Compound, System, Method, Remark, Result
alpha-CaF₂, O interstitial, DFT-HSE06, the guest may have taken a host atom's site, "r_min(O–F), charge state q = -1 2.15 Å; r_min(O–Ca), charge state q = -2 2.15 Å"
rhombohedral AlF₃, O interstitial, DFT-HSE06, -, "r_min(O–F), charge state q = +1 1.29 Å; r_min(O–F), charge state q = 0 1.40 Å; r_min(O–Al), charge state q = -1 1.73 Å"